Calculated properties

NbPd4Au (C2/m, No. 12) | r²SCAN | ΔE_f: -0.27 eV/atom
KV(CO3)(PO4) (P21, No. 4) | r²SCAN+U | ΔE_f: -2.24 eV/atom
V12MoRu3 (P4/mmm, No. 123) | r²SCAN | ΔE_f: -0.28 eV/atom
RbNa(SH)2 (I4/m, No. 87) | r²SCAN | ΔE_f: -0.85 eV/atom
C6H5N3O4 (P-1, No. 2) | r²SCAN+rVV10 | ΔE_f: -0.10 eV/atom
C16H12N4O2S (P-1, No. 2) | r²SCAN+rVV10 | ΔE_f: 0.06 eV/atom
ZnMoF5 (P21/c, No. 14) | r²SCAN+U | ΔE_f: -2.65 eV/atom
Li2PbSnCl6 (R3, No. 146) | r²SCAN+rVV10 | ΔE_f: -1.62 eV/atom
Ba3Mg9Zn2 (Immm, No. 71) | r²SCAN | ΔE_f: -0.03 eV/atom
La3Pd8Ag (R3m, No. 160) | r²SCAN | ΔE_f: -0.74 eV/atom
NiRuGa2 (P4/mmm) | r²SCAN | ΔE_f: -0.40 eV/atom
K2PbCl4F2 (C2/m, No. 12) | r²SCAN+rVV10 | ΔE_f: -1.93 eV/atom
C4H12CoN2O6S2 (P21/c, No. 14) | r²SCAN+rVV10 | ΔE_f: -0.62 eV/atom
NbRuPtZn (I-4m2, No. 119) | r²SCAN | ΔE_f: -0.51 eV/atom
Pt2BiTe (P-3m1) | r²SCAN+rVV10 | ΔE_f: -0.23 eV/atom
KMn2PdBr8 (P-1) | r²SCAN+U+rVV10 | ΔE_f: -1.00 eV/atom
K4InO3 (P-1, No. 2) | r²SCAN | ΔE_f: -1.39 eV/atom
Ba3Ca4Ag4 (Immm, No. 71) | r²SCAN | ΔE_f: -0.18 eV/atom
CaCrF5 (Immm) | r²SCAN+U | ΔE_f: -3.54 eV/atom
RbPuO3 (Pm-3m, No. 221) | r²SCAN+U | ΔE_f: -2.75 eV/atom
Au3Ge2 (Cmcm) | r²SCAN | ΔE_f: 0.13 eV/atom
BaSrMg2Si2 (P4mm, No. 99) | r²SCAN | ΔE_f: -0.47 eV/atom
LaIr6Ge4 (P-6m2) | r²SCAN | ΔE_f: -0.54 eV/atom
Ag2AuGeTe4 (I-42m, No. 121) | r²SCAN+rVV10 | ΔE_f: -0.02 eV/atom
Y6Zn5Ge (Cmmm, No. 65) | r²SCAN | ΔE_f: -0.47 eV/atom
C18H32Cl2CoN12O4 (P-1, No. 2) | r²SCAN+rVV10 | ΔE_f: -0.28 eV/atom
Rb3Tl4InI8 (R-3m, No. 166) | r²SCAN+rVV10 | ΔE_f: -1.04 eV/atom
Ca2RhCu3 (R-3m, No. 166) | r²SCAN | ΔE_f: -0.26 eV/atom
La2PdPt3Sn2 (P3m1, No. 156) | r²SCAN | ΔE_f: -0.98 eV/atom
VFeRu2 (P4/mmm) | r²SCAN | ΔE_f: -0.22 eV/atom
Y3Cr8Al28 (C2/m, No. 12) | r²SCAN | ΔE_f: -0.24 eV/atom
Mn3Pd12Cu (P4/mmm, No. 123) | r²SCAN | ΔE_f: -0.29 eV/atom